Q: What does LDA give for the (101) surface of CuAl2-type CrSb2 (space group I4/mcm) (8.6 Å film)?
A: The calculated electronic band gap is 0.00 eV.
Experiment gives bulk CrSb2 (Pnnm) a band gap of 0.14 eV (200 to 260 K, thermal gap, resistivity versus temperature).

Q: What does GGA-PBE give for NbTaO5 (space group No. 10)?
A: The calculated electronic band gap is 2.60 eV.

Q: What does HSE06@PBE give for the (11-20) surface of HgBaO2 (space group No. 166) (6.3 Å thin film)?
A: The calculated electronic band gap is 3.44 eV.

Task: estimate the LAK result for germanium(IV) selenide (GeSe2) (space group No. 43).
Answer: calculated electronic band gap 2.06 eV
When GeSe2 (amorphous) is measured, the optical gap is 2.25 eV.

Task: estimate the LDA result for the (11-20) surface of ordered Cd0.5Hg0.5S0.5Se0.5 (space group No. 156) (4.2 Å thin film).
Answer: calculated electronic band gap 2.03 eV

Q: What does HSE give for α-quartz SiO2 (space group P3221)?
A: The calculated electronic band gap is 7.67 eV.
In the lab, it shows a band gap of 9.0 eV (quartz, approximate).

Task: estimate the GGA-PBEsol result for the (110) surface of In3AsP2 (space group P4mm) (8.5 Å film).
Answer: calculated electronic band gap 0.00 eV

Task: estimate the HSE06@PBE result for ordered Ga0.5Al0.5As0.5P0.5 (space group No. 24).
Answer: calculated electronic band gap 2.03 eV